Simulation summary

r2SCAN gives a (001) thin film of AuAgIn (approximately 9 Å thick, with Sn on the outermost Au sites) (remark: doubtful) an E<sub>vac</sub> − E<sub>F</sub> of 4.1 eV.
MGGAC predicts that the (10-10) surface plane of B8 AlP (15.5 Å slab) has an E<sub>vac</sub> − E<sub>F</sub> of 6.3 eV.